Formula; System; Functional; Remark; Energy to move that N into the electrode [eV]
short-circuited MoSi2(110)/wurtzite AlN(0001)/MoSi2(110) capacitor; 8 cation planes thick, tetragonal MoSi2 strained to fit the film, abrupt single-domain model, polarized from bottom to top, with one N moved from the film's outermost layer into the electrode at the top interface, one per 75 Å², neutral cell; LDA on r²SCAN+rVV10 geometries; "not checked against measurements; an electrode reconstructed; includes the electrode's rearranging"; 4.22